DFT results

crystal; symmetry; functional; remark; result; expt.
orthorhombic Ag-Ta-Nb-Mo compound AgTaNbMo3; Cmm2; DFT-PBEsol; -; "longitudinal sound velocity vl (polycrystalline) 4.931 km/s; shear sound speed (polycrystalline) 2.035 km/s; Debye characteristic temperature from elastic data 270.9 K"; -
rhombohedral molybdenum tin nitride (Mo2SnN); R3m; DFT-PBEsol; doubtful; c-axis resistivity–mean free path product 14.83 10⁻¹⁶ Ω m²; -
Na2CdSe2; P3m1; DFT-PBEsol; -; bulk modulus B 29 GPa; -
L12 MnPt3; -; DFT-r2SCAN; -; "a-axis length 3.909 angstrom; calculated density 17.79 g/cm3; mean nearest-neighbor separation 2.764 angstrom; shortest bond length from Mn to its first coordination sphere 2.764 angstrom; maximum distance from Mn to its first-shell neighbors 2.764 angstrom"; a = 3.89 Å (Cu3Au type, X-ray diffraction)